{"formula": "hexagonal CeNi₃", "sg": "P6₃/mmc", "xc": "r2SCAN", "saturation magnetic polarisation Js [T]": 0.017, "Fermi-level spin polarization [%]": 22}
{"formula": "HgMn3O7", "sg": "R-3", "xc": "r2SCAN+U", "saturation magnetic polarisation Js [T]": 0.78}
{"formula": "tetragonal AmOI", "sg": "P4/nmm", "xc": "r2SCAN+rVV10", "saturation magnetic polarisation Js [T]": 0.95, "Fermi-level spin polarization [%]": 100}
{"formula": "tetragonal ZrNi₂Ga₂", "sg": "P4/nmm", "xc": "r2SCAN", "saturation magnetic polarisation Js [T]": 0.027, "Fermi-level spin polarization [%]": 16}
{"formula": "cubic Sr₂YPdO₆", "sg": "Fm-3m", "xc": "r2SCAN", "saturation magnetic polarisation Js [T]": 0.084, "Fermi-level spin polarization [%]": -90}
{"formula": "monoclinic VCl₃·6H₂O", "sg": "P2₁/c", "xc": "r2SCAN+U+rVV10", "saturation magnetic polarisation Js [T]": 0.10}
{"formula": "orthorhombic BaNiF₅", "sg": "P2₁2₁2₁", "xc": "r2SCAN+U", "saturation magnetic polarisation Js [T]": 0.12}
{"formula": "tetragonal AgMn₂GeTe₄", "sg": "I-42m", "xc": "r2SCAN+rVV10", "saturation magnetic polarisation Js [T]": 0.42, "Fermi-level spin polarization [%]": -32}